Crystal	Symmetry	System	Method	Nitrogen-14 hyperfine interaction tensor eigenvalue closest to zero [MHz]	Principal component of A(¹⁴N) with the second-largest magnitude [MHz]	Principal ¹⁴N hyperfine coupling constant of largest magnitude [MHz]	Core-polarization correction to the ¹⁴N Fermi-contact hyperfine coupling [MHz]
Al1 N1	-	B–B defect pair (B$_\text{Al}$–B$_\text{Al}$), charge +1, spin 1/2, about C1 symmetry, nucleus: N with 1 B at 1.60 Å and 2 Al at 1.94 to 1.96 Å, with the most spin	HSE06	-9.55	-9.85	103	-37.7
h-BN	P6$_3$/mmc	Be incorporated on the B sublattice (Be$_\text{B}$), at the measured lattice, charge 0, spin 1/2, about C2v symmetry, nucleus: N with 3 B at 1.44 to 1.47 Å, 4.45 Å from the atom with the most spin	HSE06	-0.59	-0.72	9.25	-3.37